Simulation summary

Si diffusion along the Σ3 (110) twist grain boundary in bcc Mo; DFT-PBEsol (remark: the same calculation in r2SCAN missed its lab check); Q = E_f + Em along [1-12] (E_f = 0 if no defect must form) 3.70 eV; Q = E_f + Em along [1-1-1] (E_f = 0 if no defect must form) 3.70 eV; change in diffusion activation energy from bulk to boundary (direction of lowest activation energy) -0.38 eV; difference between grain-boundary and bulk activation energies plus segregation energy (lowest-barrier direction) -0.48 eV
hexagonal titanium diboride (TiB2) (P6/mmm), Pt impurity, chemical-potential range limited by precipitation of the pure elements or by vacancies forming spontaneously, without other compounds as competing phases; optB86b-vdW on r2SCAN geometries (remark: not checked against measurements; may not be converged with the cell's size; this route is in doubt); activation energy for interstitial diffusion at equilibrium under Ti-rich conditions, referenced to the most stable site 7.88 eV; activation energy for interstitial diffusion at equilibrium under B-rich conditions, referenced to the most stable site 9.23 eV
aluminum nitride (AlN), carbon–boron defect pair (C_{N}–B_{Al}), charge 0, spin 1/2, about C1 symmetry, nucleus: N with 4 Al at 1.87 to 1.90 Å, 3.04 Å from the atom with the most spin; r2SCAN on HSE06 geometries; quadrupolar coupling constant CQ for nitrogen-14 0.36 MHz; local spin population from Voronoi analysis 0.052 electrons
wurtzite AlN(0001) capacitor with short-circuited Pt(111) electrodes, 8 cation planes thick, fcc Pt strained to fit the film, abrupt single-domain model, with 1/3 N removed and 1/3 O added for each outermost cation at its top interface, polarized away from the top interface; PBEsol with a finer k-mesh on r2SCAN+rVV10 geometries (remark: not checked against measurements; an electrode reconstructed; an electrode reconstructed in the reference capacitor; includes any change in the interface's reconstruction); ΔE relative to the stoichiometric interface, N2 and O2 references at 0 K, uncorrected -3.45 eV per N replaced